Compound; Symmetry; Case; Functional; Result
orthorhombic Co₂LaY; Amm2; Co_Y (q = 0), 28-atom supercell, referenced to the pure elements; MACE-MPA-0 (machine-learned potential); energy of formation 1.9 eV
rhombohedral Ag₂Pt₃(101̄1) surface; R3̄m; t_film = 7.2 Å; PET-OMat-S (machine-learned potential); surface energy σ 1.5 J m-2
pyrite-type O₂Ru; -; Bi_Ru, 1 of 8 replaced; DFT (r2SCAN); "lattice parameter along the a axis 4.934 Å; mean dopant-site bond length (CN = 6) 2.238 Å; ΔV_atom/V_atom 5.992 %"
tetragonal Ge₂SiSr₅; I4/mcm; Nᵢ (q = 0), 32 atoms/cell; DFT (r2SCAN); DOS near EF (about ±0.4 eV) 0.572 states/eV per atom